{"compound": "HfZrCN", "space_group": "R3m", "system": "neutral antisite C on the N sublattice (C_N), 28-atom cell, from the pure elements", "method": "DFT (LDA)", "defect formation enthalpy ΔH_f [eV]": 2.48}
{"compound": "Se", "space_group": "P3121", "system": "neutral Se vacancy (V_Se), 27-atom cell, from the pure elements", "method": "PBE+D3(BJ)", "defect formation enthalpy ΔH_f [eV]": 1.30}
{"compound": "NiSi", "space_group": "Pmmn", "system": "neutral Si vacancy (V_Si), 32-atom cell, Si-rich", "method": "DFT-r2SCAN", "defect formation enthalpy ΔH_f [eV]": 1.10}
{"compound": "Nb4BCP2", "space_group": "P-3m1", "system": "neutral antisite C on the P sublattice (C_P), 32-atom cell, from the pure elements", "method": "DFT-PBEsol", "defect formation enthalpy ΔH_f [eV]": 2.52}
{"compound": "ordered In0.5Ga0.5Te", "space_group": "Pm", "system": "neutral Ga vacancy (V_Ga) (site 3 of 3), 24-atom cell, from the pure elements", "method": "rev-vdW-DF2", "remark": "doubtful: it includes the strain energy of another functional's geometry", "defect formation enthalpy ΔH_f [eV]": -0.10}
{"compound": "Sn2Si4C3Ge3", "space_group": "Pmm2", "system": "neutral Si vacancy (V_Si) (next to 4 C), 24-atom cell, from the pure elements", "method": "DFT-PBEsol", "remark": "doubtful: the cell, or its vacuum, may be too small for this result", "defect formation enthalpy ΔH_f [eV]": 4.15}
{"compound": "ordered Hf0.5Zr0.5Se1.5Te0.5", "space_group": "P3m1", "system": "neutral Se vacancy (V_Se) (site 3 of 3), 24-atom cell, from the pure elements", "method": "r2SCAN+D3(BJ)", "defect formation enthalpy ΔH_f [eV]": 4.14}
{"compound": "GeC", "space_group": "P-6m2", "system": "neutral Ge vacancy (V_Ge), 36-atom cell, Ge-rich", "method": "DFT-PBEsol", "defect formation enthalpy ΔH_f [eV]": 3.03}
{"compound": "Ga2AlBN4", "space_group": "Pm", "system": "neutral B vacancy (V_B), 32-atom cell, from the pure elements", "method": "DFT-PBEsol", "remark": "doubtful", "defect formation enthalpy ΔH_f [eV]": 6.83}
{"compound": "Ge2Sb2Te5", "space_group": "Cm", "system": "neutral Ge vacancy (V_Ge) (site 1 of 2), 36-atom cell, from the pure elements", "method": "DFT-PBEsol", "defect formation enthalpy ΔH_f [eV]": 0.75}
{"compound": "ZrTiBr3Cl3", "space_group": "P31m", "system": "neutral Cl vacancy, 24-atom cell, from the pure elements", "method": "PBE+D3(BJ)", "defect formation enthalpy ΔH_f [eV]": 3.79}
{"compound": "Sn2PtS4Se2", "space_group": "P-3m1", "system": "neutral antisite Pt on the Sn sublattice (Pt_Sn), 36-atom cell, from the pure elements", "method": "DFT (LDA)", "remark": "doubtful: it includes the strain energy of another functional's geometry", "defect formation enthalpy ΔH_f [eV]": -0.17}